Computed values

formula	symmetry	system	theory	result
Pt3TeS5	Cm	-	vdW-DF-C09	density of states within about 0.4 eV of the Fermi level 0.181 states/eV per atom
Y5AuTe4	I4/m	(001) surface, 12.1 Å film	PBEsol	surface energy 0.58 J/m²